Simulation summary

Crystal; Symmetry; System; Functional; Result
tetragonal C4HfNZr4; I4/mmm, #139; -; r2SCAN+D3(BJ)+SOC; average DOS within approximately ±0.2 eV of the Fermi level 0.148 states/eV per atom
monoclinic Al3GaGe2W3; C2, #5; -; DFT-r2SCAN; heat of formation -0.07 eV/atom
orthorhombic AlAsGaSb; Pmm2, #25; (100) surface, 6.3 Å film; DFT-HSE06; theoretical energy band gap 0.41 eV
monoclinic O2Te; C2/c, #15; vanadium substitutional on tellurium, 1 in 8; DFT-PBEsol; theoretical HOMO-LUMO gap 0.534 eV
monoclinic La2NaS3SeTl; Pm, #6; -; DFT-HSE06; mean atomic volume 28.7 Å³ per atom
L12 TiCo3; Pm-3m; Ir substituting for Co, 1 in 24; DFT-PBEsol; "a 3.544 angstrom; average of the 12 shortest interatomic distances from the doping site 2.549 angstrom; change in average atomic volume 1.381 %"
orthorhombic Al2IrSc; Cmcm, #63; -; TM; average DOS within approximately ±0.2 eV of the Fermi level 0.561 states/eV per atom
monoclinic Ge3O8Sn; C2, #5; bismuth substitutional on germanium (site 2 of 2), 1 in 6; DFT-HSE06; "theoretical max. energy gap near E_F 1.756 eV; theoretical HOMO-LUMO gap 1.685 eV; net spin magnetic moment per cell 1 μB; highest spin moment of any atom 0.289 μB"
TlZnCl3; C2/m; neutral Cl vacancy (1-fold site), 30-atom cell, from the pure elements; DFT-PBEsol; energy of formation 3.39 eV
orthorhombic Hg3SeTe3Zn; Pmm2, #25; -; DFT-PBEsol; "G_VRH 15.89 GPa; Young's modulus (Voigt–Reuss–Hill average) 42.75 GPa; ν (Hill average) 0.345; isotropic aggregate V_P 3.002 km s⁻¹; transverse wave speed c_T in a polycrystalline solid 1.460 km s⁻¹; Debye temperature from elastic constants 154.7 K"
tetragonal BaCa3OSb2; I4mm, #107; -; DFT-PBEsol; bulk modulus 41 GPa
SrMgPdGe2; I-4m2; In substituting for Pd, 1 in 5; DFT-HSE06; substitutional energy 0.74 eV
tetragonal BIr2Zn2; P4/mbm, #127; (100) surface, 8.5 Å film; PET-OMat-S (machine-learned potential); surface energy σ 2.19 J/m^2
elpasolite F6NaRb2Ti; -; chlorine substitutional on fluorine, 1 in 24; DFT-PBEsol; substitutional energy 2.31 eV
rhombohedral B2Pt3; R-3c, #167; (10-10) surface, 6.8 Å film; DFT-PBEsol; surface energy σ 2.02 J/m^2
Y5PdAl4; P4/mmm; neutral Y vacancy (site 1 of 3), 40-atom cell, from the pure elements; DFT-r2SCAN; energy of formation 1.46 eV